Calculated properties

Zn₄TeO₇ (F4̄3m, cubic) was studied in r²SCAN, where its E_f equals -1.38 eV/atom.
Within r2SCAN+rVV10, Ag₃WAsSe₃ (R3m, rhombohedral) is found to have a computed E_g^dir of 1.45 eV.
Y₄Ga₂SiSb (Cmcm, orthorhombic) was studied in r²SCAN, where its modulus of rigidity (G) equals 47 GPa and its E-modulus equals 115 GPa.
Within r²SCAN, Sc₆Os₆Ga₁₇ (Fm3̄m, cubic) is found to have an average volume per atom of 16.6 Å3/atom.
Within r2SCAN+rVV10, Ni₃CoTe₈ (P3̄m1, trigonal) is found to have a bulk modulus K of 54 GPa.
The (10-10) surface of SrBe3O4 (P-62c) was studied in the study of adsorption in HSE06 (starting from r2SCAN's structures), where its E_ad of F using HSE06 equals 1.38 eV.
A (100)-oriented surface of Sc₄Os₃In (P4/mmm, tetragonal) was studied in r²SCAN, where its electron work function equals 3.93 eV.
Within r²SCAN, a (001)-oriented surface of K₄Ba₁₀CuNb₁₅O₅₀ (P2/m, monoclinic) is found to have a H₂O adsorption energy at a metal or metalloid cation site of -0.84 eV, a NH₃ adsorption energy at a metal or metalloid cation site of -1.25 eV and a cation-site adsorption energy of H₂O relative to that of NH₃ of 0.41 eV.